DFT results

## trigonal Al3Cu (P-3m1, #164)
optB88-vdW results
N(E) within ~0.4 eV of EF: 0.336 states/eV per atom

## LaRhGe3 (I4mm), (100) surface, 6.6 Å film
DFT (PBEsol) results
workfunction: 4.03 eV